1. SiC [P63mc], wurtzite-type, stretched along [2-1-10] with transverse and shear stresses relaxed to zero: DFT-r2SCAN energy relative to the unstrained structure at 1% tensile strain 1.6 meV per atom, energy relative to the unstrained structure at 2.5% tensile strain 9.8 meV per atom, energy relative to the unstrained structure at 5% tensile strain 37.5 meV per atom, energy relative to the unstrained structure at 7.5% tensile strain 80.4 meV per atom, energy relative to the unstrained structure at 10% tensile strain 136.3 meV per atom, energy relative to the unstrained structure at 12.5% tensile strain 202.9 meV per atom
2. NiSi [Pnma], MnP-type, b < a < c, uniaxial strain perpendicular to (010), transverse lattice vectors fixed: DFT-r2SCAN energy relative to the unstrained structure at 1.2% tensile strain 1.3 meV per atom, energy relative to the unstrained structure at 3% tensile strain 8.0 meV per atom, energy relative to the unstrained structure at 6% tensile strain 30.9 meV per atom, energy relative to the unstrained structure at 9% tensile strain 67.0 meV per atom, energy relative to the unstrained structure at 12% tensile strain 114.9 meV per atom
3. Ag [Fm-3m], under uniaxial tension along [111], all other stress components relaxed: DFT-r2SCAN energy relative to the unstrained structure at 1% tensile strain 0.6 meV per atom, energy relative to the unstrained structure at 2.5% tensile strain 3.6 meV per atom, energy relative to the unstrained structure at 5% tensile strain 14.3 meV per atom, energy relative to the unstrained structure at 7.5% tensile strain 31.1 meV per atom
4. GaSb [F-43m], sheared along [11-2] on (111), cell otherwise free to relax: DFT-r2SCAN energy increase ΔE relative to the unsheared crystal at 1.4% shear strain 0.5 meV per atom, energy increase ΔE relative to the unsheared crystal at 3.5% shear strain 3.1 meV per atom, energy increase ΔE relative to the unsheared crystal at 7% shear strain 11.9 meV per atom, energy increase ΔE relative to the unsheared crystal at 10.5% shear strain 25.7 meV per atom, energy increase ΔE relative to the unsheared crystal at 14% shear strain 43.9 meV per atom, energy increase ΔE relative to the unsheared crystal at 17.5% shear strain 65.3 meV per atom
5. WC [P-6m2], WC-type crystal, [-1-123] shear loading on (11-22), cell otherwise free to relax: DFT-r2SCAN energy increase ΔE relative to the unsheared crystal at 21% shear strain 499.0 meV per atom, energy increase ΔE relative to the unsheared crystal at 24.5% shear strain 668.9 meV per atom, energy increase ΔE relative to the unsheared crystal at 28% shear strain 852.7 meV per atom, energy increase ΔE relative to the unsheared crystal at 31.5% shear strain 1038.8 meV per atom
6. Mo [Im-3m], ordered alloy with Os on 1 of 16 Mo sites, neutral Mo15Os cell of symmetry Pm-3m, in tension along [100], other stresses relaxed: DFT-r2SCAN energy relative to the unstrained structure at 12.5% tensile strain 211.9 meV per atom, energy relative to the unstrained structure at 13.8% tensile strain 243.6 meV per atom, energy relative to the unstrained structure at 15% tensile strain 273.5 meV per atom
7. Cu [Fm-3m], ordered substitutional alloy with La occupying 1/16 of the Cu sites, charge-neutral Cu15La supercell (Im-3m) under uniaxial tensile stress along [110]: DFT-r2SCAN energy relative to the unstrained structure at 6.2% tensile strain 5.4 meV per atom, energy relative to the unstrained structure at 7.5% tensile strain 6.7 meV per atom
8. Al3Sc [Pm-3m], L1_2 structure, uniaxial compression along [111], all other stress components relaxed: DFT-r2SCAN strain energy at 0.8% compressive strain 0.7 meV per atom, strain energy at 2% compressive strain 4.5 meV per atom, strain energy at 4% compressive strain 18.3 meV per atom, strain energy at 6% compressive strain 42.3 meV per atom, strain energy at 8% compressive strain 77.8 meV per atom, strain energy at 10% compressive strain 126.2 meV per atom
9. BAs [F-43m], triaxial tension, σ1 = σ2 = σ3: DFT-r2SCAN energy change ΔE from the unstrained state at 0.8% average linear strain 3.4 meV per atom, energy change ΔE from the unstrained state at 2% average linear strain 20.3 meV per atom, energy change ΔE from the unstrained state at 4% average linear strain 76.4 meV per atom, energy change ΔE from the unstrained state at 6% average linear strain 161.8 meV per atom, energy change ΔE from the unstrained state at 8% average linear strain 270.9 meV per atom, energy change ΔE from the unstrained state at 10% average linear strain 398.8 meV per atom
10. AlAs [F-43m], sheared along [110] on (001), cell otherwise free to relax: DFT-r2SCAN energy increase ΔE relative to the unsheared crystal at 1.4% shear strain 0.8 meV per atom, energy increase ΔE relative to the unsheared crystal at 3.5% shear strain 5.1 meV per atom, energy increase ΔE relative to the unsheared crystal at 7% shear strain 20.3 meV per atom, energy increase ΔE relative to the unsheared crystal at 10.5% shear strain 45.4 meV per atom, energy increase ΔE relative to the unsheared crystal at 14% shear strain 79.9 meV per atom, energy increase ΔE relative to the unsheared crystal at 17.5% shear strain 123.2 meV per atom
11. W [Im-3m], ordered substitutional alloy with Ge occupying 1/16 of the W sites, charge-neutral W15Ge cell with Pm-3m symmetry, uniaxial tensile loading along [100], all other stress components relaxed to zero: DFT-r2SCAN energy relative to the unstrained structure at 1% tensile strain 1.8 meV per atom, energy relative to the unstrained structure at 2.5% tensile strain 11.1 meV per atom, energy relative to the unstrained structure at 5% tensile strain 41.1 meV per atom, energy relative to the unstrained structure at 7.5% tensile strain 85.2 meV per atom, energy relative to the unstrained structure at 10% tensile strain 137.9 meV per atom, energy relative to the unstrained structure at 12.5% tensile strain 194.2 meV per atom
12. NbSi2 [P6222], C40, [01-10](0001) shear, all other σij = 0: DFT-r2SCAN energy increase ΔE relative to the unsheared crystal at 1.4% shear strain 1.3 meV per atom, energy increase ΔE relative to the unsheared crystal at 3.5% shear strain 8.1 meV per atom, energy increase ΔE relative to the unsheared crystal at 7% shear strain 32.1 meV per atom, energy increase ΔE relative to the unsheared crystal at 10.5% shear strain 71.3 meV per atom, energy increase ΔE relative to the unsheared crystal at 14% shear strain 124.2 meV per atom, energy increase ΔE relative to the unsheared crystal at 17.5% shear strain 188.0 meV per atom